protonolysis reaction Al(CH₃)₂Cl + (CH₃)₃CNH₂ → Al((CH₃)₃CNH)(CH₃)₂ + HCl in the gas phase / r²SCAN-D4//ωB97X-D3(BJ) / ΔH_r(T = 298 K) 77.5 kJ/mol
the reaction WBr5* → WBr4* + Br* on Si-terminated tetragonal WSi2(112) precovered with 6.4 Cl per nm², 1.24 nm² cell / rev-vdW-DF2 (remark: this method missed its lab check on clean surfaces' barriers; the surface itself rearranges; the layer rearranges into a higher form than its reference, and a lower one may exist; the layer has a lower arrangement that the search missed; may include a further rebuilding of the surface) / forward activation barrier from the adsorbed reactant 0.19 eV
reaction MoH2Cp2* + O* → MoH2(Cp)* + cyclo[CH(O)CHCHCHCH]* on Mo(110) precovered with 11.4 O per nm², 1.75 nm² cell / harmonic transition-state theory on optB88-vdW//rev-vdW-DF2 (remark: the same calculation in rev-vdW-DF2 missed its lab check on clean surfaces' barriers; an adsorbate's ring lies on the surface, and has nearly left its metal; the layer rearranges into a lower form than its reference; the layer has a lower arrangement that the search missed; the barrier may be far too high, as the path may not begin at the reactant's lowest pose; the barrier may be too low, as DFT didn't follow the whole path; DFT didn't follow the whole path; may be too fast, as any rise to the separated fragments isn't counted) / log₁₀(k_1/s⁻¹), forward step, per site with θ = 1 for each adsorbed reactant, T = 200 °C -7.6 / log₁₀(k_1/s⁻¹), forward step, per site with θ = 1 for each adsorbed reactant, T = 300 °C -3.9 / log₁₀(k_1/s⁻¹), forward step, per site with θ = 1 for each adsorbed reactant, T = 400 °C -1.4
tetragonal Al₃Hf (space group I4/mmm, tetragonal), isolated [100] nanowire with a diameter of 1.05 nm, made, D022 structure, 20 atoms per repeat, as Al15Hf5 / r2SCAN (remark: partly reconstructed from the ideal cut) / electronic density of states at the Fermi energy, N(E_F) 0.545 states/(eV atom)
Al substituting for Hf at the 180° domain wall on (010) in ferroelectric orthorhombic (Pca2_1) HfO₂, with the tetragonal pattern kept and the polar layers in register, at -2% biaxial strain across the polar axis, charge -1, defect at (0, 0, 0) of the non-polar parent's cell, one defect per 52 Å² of wall, wall moving with oxygen staying in its cation tetrahedron / r²SCAN+rVV10 (remark: not checked against measurements) / clean-wall barrier for an equal wall area 0.163 eV
the aqueous reaction HCl + Ta(O)(OH)2(NHTa(O)(OH)2) → Ta(O)(OH)2(NH2) + Ta(O)Cl(OH)2, undissociated molecules at 1 mol/L in pure water, no explicit solvent / ωB97M-V/C-PCM//B3LYP-D4 (remark: checked against only a few measurements) / reaction Gibbs energy Δ_rG at 25 °C -65.2 kJ/mol
gas-phase dissociation Ru(allyl)Br(CO) → Ru(allyl)Br + CO / CCSD(T)//ωB97X-D3(BJ) (remark: not checked against measurements; some of this molecule's thresholds have a large triples correction) / bond dissociation energy at 0 K 2.10 eV
w-aluminum nitride, carbon atom occupying a nitrogen lattice site next to an aluminum vacancy, net spin 1 μB at charge +3 and 0 μB at charge +2 / DD-r²SCAN (remark: it has rearranged away from the named sites; the same atoms are lower as another defect; an unsure charge correction) / generalised configuration coordinate offset ΔQ between the +3 and +2 charge states 2.11 amu^½ Å / maximum displacement of any atom between the q = +3 and q = +2 geometries 0.29 Å
bilayer of HfSSe (S-Hf-Se from the bottom) on HfSSe (Se-Hf-S from the bottom) sliding from AcB CaB to AcB AbC stacking, sites lettered from the bottom, anions in capitals / rev-vdW-DF2 (remark: not checked against measurements; sensitive to the choice of valence shells) / interlayer binding energy 17.59 meV/Å^2 / energy barrier for interlayer sliding 11.98 meV per unit cell / sliding barrier per area ΔE/A 1.024 meV/Å^2 / peak interlayer shear stress τ_max 242 MPa
baddeleyite-type hafnia, carbon atom occupying an oxygen lattice site next to a tungsten atom occupying a hafnium lattice site, charge -1, spin 1/2, on the O site with 4 Hf at a mean 2.20 Å, about C1 symmetry, nucleus: Hf with 6 O at 2.06 to 2.24 Å and 1 C at 2.29 Å, 3.53 Å from the atom with the most spin / HSE06 (remark: hardly checked against measurements for such a metal; the isotropic part lacks core polarization) / isotropic hyperfine coupling constant of ¹⁷⁷Hf -8.89 MHz / ¹⁷⁷Hf anisotropic hyperfine parameter b (A∥ = a + 2b) -0.95 MHz
reaction CNH* → NH* + C* on Al-terminated D023-ZrAl3(110) / r²SCAN+rVV10//rev-vdW-DF2 (remark: the same calculation in rev-vdW-DF2 missed its lab check) / forward activation barrier from the adsorbed reactant 0.51 eV
gas-phase abstraction Ni(dmap)2 + CH₃ → Ni(CH₃N(CH₃)CH₂CH(CH₂)O)(dmap) + CH₄, dmap: 1-dimethylamino-2-propoxide / ωB97M-V//ωB97X-D3(BJ) / Eckart tunneling correction factor for the highest transition state at 100 °C 12 / Eckart tunneling correction factor for the highest transition state at 200 °C 4.2 / Eckart tunneling correction factor for the highest transition state at 300 °C 2.6 / Eckart tunneling correction factor for the highest transition state at 400 °C 2
4H-SiC (space group P63mc), Mg on Si's site next to interstitial F, 4H polytype, charge -1, on the Si site with 4 C at 1.88 to 1.89 Å / r2SCAN / mean Bader charge per atom for 4 Si atoms lying 3.2 Å from the defect center 2.73 e / Q_Si (Bader, single atom at r = 3.3 Å from the defect centre) 2.72 e / mean Bader charge per atom for 2 C atoms lying 3.4 Å from the defect center -2.71 e
CH₃C* dissociation into CH₃* and C* on Ni/Si-terminated NiSi(010), cell axes b < a < c / rev-vdW-DF2 (remark: the barrier may be too low, as DFT didn't follow the whole path) / C–C separation in the transition state of the bond undergoing scission 2.28 Å / magnitude of the imaginary vibrational wavenumber at the saddle point, slab kept rigid 171 cm⁻¹ / Q_ads^TS (Bader, net) -1.76 e / ZPE correction to the forward barrier -0.07 eV
amorphous Ga-Zn oxide (Ga:Zn = 5:1), O atom (bonded to 2 Ga and 1 Zn; 3.05 Å from the defect) at an O vacancy (charge +2; the missing O was bonded to 2 Ga and 1 Zn; nearest metals Ga at 2.0 Å, Ga at 2.1 Å, Zn at 2.5 Å, Ga at 3.6 Å and Zn at 3.7 Å) / LAK on r²SCAN geometries (remark: such values missed their lab check; a learned potential made the glass) / C_Q(¹⁷O) 5.19 MHz
a parallel bilayer of WSi2N4 sliding from AbBcBbA BcCaCcB to AbBcBbA CaAbAaC stacking, at -4% biaxial strain, sites lettered from the bottom, anions in capitals / rev-vdW-DF2 (remark: the same calculation in r2SCAN+rVV10 missed its lab check) / width of a shear stacking boundary according to the Frenkel-Kontorova model 8.73 nm
amorphous oxide with a metal composition of In:Ga:Zn = 1:3:6, Zn atom (bonded to 4 O; 2.35 Å from the defect) at interstitial H (charge -1; as a hydroxyl; nearest metals Zn at 2.3 Å, Zn at 2.5 Å, Ga at 2.6 Å, Ga at 2.6 Å and Zn at 2.7 Å) / r2SCAN (remark: such values missed their lab check; a learned potential made the glass; it may ionize in a larger cell; metals trap two of the electrons, and in HSE06 such forms are almost never as stable as charge +1) / ⁶⁷Zn quadrupolar coupling constant C_Q 26.7 MHz / electric-field-gradient (EFG) asymmetry η 0.27
cubic TiN (titanium mononitride) (space group Fm3̄m, cubic), Ir dissolved, rich limits set by the pure elements or spontaneous vacancies, ignoring other compounds / RPBE on r²SCAN geometries (remark: the same calculation in r2SCAN missed its lab check) / equilibrium E_a for Ti-vacancy-assisted diffusion from the ground-state site, Ti-rich 5.37 eV / equilibrium activation energy for diffusion by the N vacancy mechanism, relative to its most stable site (Ti-rich limit) 2.75 eV / equilibrium activation energy for diffusion by the Ti vacancy mechanism, relative to its most stable site (N-rich limit) 3.05 eV / equilibrium E_a for N-vacancy-assisted diffusion from the ground-state site, N-rich 7.48 eV
amorphous oxide with a metal composition of In:Ga:Zn = 1:3:2, Zn atom (neighbours O at 1.93, 1.94 and 2.05 Å; H at 1.62 Å; nearest metal Ga at 3.11 Å; 1.62 Å from the defect) at an O vacancy holding one H (charge -1; as H on metal; the missing O was bonded to 2 Ga and 1 Zn; nearest metals Ga at 1.5 Å, Ga at 1.7 Å, Zn at 2.3 Å, Ga at 3.2 Å and Ga at 3.3 Å) / r²SCAN ΔSCF (remark: not checked against measurements; a learned potential made the glass; metals trap two of the electrons, and in HSE06 such forms are almost never as stable as charge +1; without the cell's charged background, about 0.2 eV higher per unit of positive charge) / E_B(Zn 2p) − ⟨E_B(Zn 2p, defect-free film)⟩ -0.26 eV
an In vacancy near the interface of Al2O3 on As-terminated In0.5Ga0.5As(001), 5.4 Å into the In0.5Ga0.5As from interface 2, the lower As-terminated (001) face of In0.5Ga0.5As against Al2O3, at a site bonded to 4 As / HSE06 (remark: one site in one model; a metastable level; the defect moves or rebonds away from this site; this method missed its lab check) / E(+3/+2) − E_V, with E_V of In₀.₅Ga₀.₅As 0.03 eV / (+3/+2) charge transition level below the CBM of In₀.₅Ga₀.₅As 0.48 eV / +3/+2 CTL referenced to the VBM of amorphous Al₂O₃ 3.62 eV / separation between the amorphous Al₂O₃ conduction-band edge and the +3/+2 trap level, E_C − E_t 1.82 eV / E(+1/0) − E_V, with E_V of In₀.₅Ga₀.₅As 0.49 eV / (+1/0) charge transition level below the CBM of In₀.₅Ga₀.₅As 0.03 eV
Cl-terminated Ge(111), reaction GeCl2(g) + Cl* → GeCl3* (insertion in a surface bond) at a surface Ge atom, 1.25 nm² cell / transition-state theory on RPBE//r²SCAN+rVV10 (remark: not checked against measurements) / lg(r/s⁻¹) per free surface site, gas → TS, 1 Torr, 300 °C -14.4 / lg(r/s⁻¹) per free surface site, gas → TS, 1 Torr, 400 °C -12.2 / lg(r/s⁻¹) per free surface site, gas → TS, 1 Torr, 500 °C -10.5
amorphous oxide with a metal composition of In:Ga:Zn = 4:2:3, In atom (neighbours O at 2.06, 2.11, 2.16, 2.18 and 2.26 Å; nearest metal In at 3.15 Å; 5.34 Å from the defect) at an O vacancy holding one H (charge 0; as H on metal; the missing O was bonded to 2 In and 1 Zn; nearest metals Zn at 1.8 Å, In at 1.8 Å, In at 3.3 Å, Ga at 3.5 Å and In at 3.5 Å) / HSE06 on r²SCAN geometries (remark: a learned potential made the glass; it may ionize in a larger cell; this form is never the stable one in HSE06) / integrated s spin density within the atom's PAW sphere 0.003 electrons / α minus β p-electron population in the atom's PAW sphere 0.001 electrons / d spin density integrated over the atom's PAW sphere 0.000 electrons
wurtzite GaN (space group P63mc), Li on Ga's site next to interstitial F, net spin 0 μB at charge +1 and 1 μB at charge 0 / r2SCAN (remark: the same atoms are lower as another defect; the spin is unsure; may be a broken-symmetry spin state; one charge would lose its carrier to a band; from an extrapolated curve; such values missed their lab check) / ΔE_rel at q = +1, initial geometry q = 0 0.42 eV / Huang–Rhys factor on the q = +1 potential energy surface, starting from the q = 0 structure 13
wurtzite ZnO containing 25 at.% cadmium relative to total cations, (0001) film at +1% biaxial strain, one quasi-random Zn36Cd12O48 cell, uniform polarization reversal through the layered hexagonal structure / r²SCAN+rVV10 (remark: not checked against measurements) / switching barrier E_b 179.9 meV per formula unit / energy of the switched state referenced to the as-built state, dopants staying on the same sites 0.8 meV per formula unit / P_s along c (ΔP/2) 74.3 μC/cm2